Simulation summary

At the DFT (r2SCAN) level, the (010) face of Mo₃W₂Nb [Cmmm] (film thickness 9.5 Å) shows a DOS near E_F (about ±0.2 eV) of 1.397 states/eV per atom.
According to DFT-LDA, the (101̄0) face of ReO₃ [P6/mmm] (film thickness 6.2 Å) has a DOS near E_F (about ±0.2 eV) of 0.331 states/eV per atom.